{"formula": "α-Al₂O₃", "sg": "R3̄c", "case": "P_Al defect, spin-polarized, total moment 0 μB at charge state 0 and 1 μB at charge state -1", "xc": "DD-r2SCAN", "remark": "such values missed their lab check", "vertical absorption energy for exciting an electron from the defect at charge -1 to the conduction band [eV]": 5.67, "vertical emission energy for radiative capture of a hole by the defect in charge state -1 [eV]": 4.48}
{"formula": "Si", "case": "(Ga_Si + B_Si) complex, minimum-energy configuration at every charge state", "xc": "DD-r2SCAN", "remark": "the pair may not be bound", "minimum eigenvalue of the elastic dipole tensor P(q = -2), electron chemical potential at the VBM (positive for a defect that expands the host) [eV]": -9.2, "middle eigenvalue of the elastic dipole tensor, charge state -2, E_F at the valence band maximum (positive for lattice expansion) [eV]": -9.2, "maximum eigenvalue of the elastic dipole tensor P_ij for q = -2 and E_F = E_VBM (positive = expansive) [eV]": -8.6}
{"formula": "amorphous Hf₂Si₂O₅N₂ network", "case": "reaction Si-N + HF → Si-F + H-N of one molecule with one Si-N bond, at one 1.78 Å bond picked for a low transition state and for a low product, with the attacked Si bonded to 3 O and 1 N, and the leaving N to 3 Si at angles of 116° and 120° to the bond", "xc": "PBE0-D3(BJ) on r2SCAN+rVV10 geometries", "remark": "a learned potential made the glass; the molecule splits at another bond first", "calculated cell bandgap at the Γ point after the reaction [eV]": 4.93}
{"formula": "the gas-phase ion-pair formation e⁻ + Sn(SiH3)4 → Sn(SiH3)3⁺ + SiH3⁻ + e⁻", "xc": "PBE0-D3(BJ)//ωB97X-D3(BJ)", "remark": "not checked against measurements", "reaction threshold energy from thermochemistry at 0 K [eV]": 8.17}
{"formula": "OH-functionalized amorphous SiO₂ at 4.1 OH/nm²", "case": "etch step (*O)3SiF + H2(g) → (*O)2SiHF + *OH (H2 breaking the Si-O back bond), cleavage of the 1.63 Å bond of the Si initially coordinated by F at 1.58 Å and O at 1.60, 1.61 and 1.63 Å, cell area 1.45 nm²", "xc": "HSE06-D3(BJ)//r2SCAN+rVV10 with a CCSD(T) cluster correction", "remark": "r2SCAN+rVV10 missed its lab check on barriers; one patch of a glass that a learned potential made; one site of one small amorphous model; the reference surface relaxed to a lower form; the surface is metastable, as it has a lower form", "E(TS) − E(adsorbed reactants) [eV]": 2.66, "E_TS (relative to separated reactants) [eV]": 2.58, "reverse barrier [eV]": 2.42}
{"formula": "gas-phase reaction Al(OEt)3 + H2O → Al(OH)(OEt)2 + EtOH", "xc": "CCSD(T)//PBE0-D3(BJ)", "remark": "not checked against measurements", "ΔH_rxn at 298 K [kJ/mol]": 0.0}
{"formula": "bare W(110)", "case": "reaction WCl5 → WCl4* + Cl* at a full inhibitor layer of acetic acid (bound by AcOH → C2H3O2* + ½ H2; 7.4 per nm²), less one molecule per cell,, 1.48 nm² cell, gas at 10 Pa", "xc": "transition-state theory on rev-vdW-DF2//r2SCAN+rVV10", "remark": "not checked against measurements; each molecule is taken to wait as the bound ion; the adsorbed precursor is ionized, so this holds only at about one per cell; the inhibitors move aside, over an unknown barrier; the product can fall back, so it assumes a further step that takes 1 s; with estimated vibrations", "log10 of the net rate per site in s⁻¹ at 250 °C, ignoring competing reactions": -13.0, "log10 of the net rate per site in s⁻¹ at 400 °C, ignoring competing reactions": -13.2, "log10 of the net rate per site in s⁻¹ at 550 °C, ignoring competing reactions": -13.3}
{"formula": "gas-phase reaction Al(CH₃)₃ + N₂H₄ → Al(NH₂NH)(CH₃)₂ + CH₄", "xc": "transition-state theory with Eckart tunneling on PBE0-D3(BJ)//ωB97X-D3(BJ)", "remark": "the same calculation in ωB97M-V missed its lab check on rates", "log10 rate constant (cm3 molecule-1 s-1, 100 °C, high-P limit)": -15.0, "log10 rate constant (cm3 molecule-1 s-1, 200 °C, high-P limit)": -14.7, "log10 rate constant (cm3 molecule-1 s-1, 300 °C, high-P limit)": -14.5, "log10 rate constant (cm3 molecule-1 s-1, 400 °C, high-P limit)": -14.3}
{"formula": "the reaction Al(N(CH3)2)2(EtCp)* → Al(N(CH3)2)2* + (EtCp)* on Al-terminated RuAl(100)", "xc": "RPBE//rev-vdW-DF2", "remark": "this method puts whole depositions too far uphill", "ΔE of reaction with adsorbates at infinite separation [eV]": -0.29}
{"formula": "decomposition of adsorbed CH₃C(CH₂)(CH₃)N to adsorbed CH₃C(CH₃)N and adsorbed CH₂ on the Mo(321) surface", "xc": "r2SCAN+rVV10//rev-vdW-DF2", "remark": "not checked against measurements", "ΔE of reaction with adsorbates at infinite separation [eV]": 0.16}
{"formula": "low-density amorphous InGaZnO₄ (5.24 g/cm³)", "case": "Zn atom (bonded to 4 O; 3.19 Å from the defect) at an O vacancy holding two H (charge +2; as one H on metal and a hydroxyl; the missing O was bonded to 2 Ga and 2 Zn; nearest metals Ga at 1.8 Å, Ga at 1.9 Å, Zn at 2.6 Å, Zn at 3.4 Å and Zn at 3.6 Å)", "xc": "r2SCAN meta-GGA", "remark": "not checked against measurements; a learned potential made the glass; includes a lasting rearrangement of the glass; without the cell's charged background, about 0.2 eV higher per unit of positive charge; with the core hole its sign may differ", "initial-state contribution to the Zn 1s binding energy shift from the average over Zn atoms in the defect-free film [eV]": 0.18, "Zn 1s binding energy shift without final-state effects, relative to the same atom in the absence of the defect [eV]": 0.14}
{"formula": "the gas-phase ion-pair formation e⁻ + NMe3 → CH2NMe2⁺ + H⁻ + e⁻", "case": "parent molecule: trimethylamine", "xc": "B2GP-PLYP-D3(BJ)//ωB97X-D3(BJ)", "remark": "not checked against measurements", "reaction threshold energy from thermochemistry at 0 K [eV]": 8.76}
{"formula": "NiSi (nickel silicide)", "sg": "Pnma", "case": "free-standing 1.17 nm thick (010) film, slab of 7 atomic layers, ordered F adlayer (3.5 atoms/nm²) on the top surface", "xc": "RPBE on rescaled r2SCAN geometries", "density of states at the Fermi energy per conductor atom [states/(eV atom)]": 0.339}
{"formula": "C₆H₆ adsorbed on the Ru (101̄5) facet", "xc": "detailed balance with unit sticking on rev-vdW-DF2", "remark": "this method missed its lab check on binding energies", "log10(k_d/s⁻¹) for desorption at 200 °C": -10.4, "log10(k_d/s⁻¹) for desorption at 300 °C": -5.7, "log10(k_d/s⁻¹) for desorption at 400 °C": -2.5}
{"formula": "gaseous NbO2", "case": "name: niobium dioxide", "xc": "ωB97X-D3(BJ)", "centre-to-ligand Nb–O distance [Å]": 1.698, "angle O-Nb-O [degrees]": 106}
{"formula": "amorphous ternary oxide containing indium and zinc in a mole ratio of 1 to 5", "case": "In atom (with a share of the trapped electrons; neighbours O at 2.13, 2.14, 2.17 and 2.20 Å; nearest metal Zn at 2.68 Å; 2.29 Å from the defect) at an O vacancy (charge 0; the missing O was bonded to 1 In and 4 Zn; nearest metals Zn at 1.7 Å, Zn at 1.7 Å, In at 2.3 Å, Zn at 2.3 Å and Zn at 2.4 Å)", "xc": "LAK ΔSCF on r2SCAN geometries", "remark": "not checked against measurements; a learned potential made the glass; it may ionize in a larger cell", "In 3d XPS binding energy shift vs. the mean over In atoms in the defect-free film [eV]": -0.32}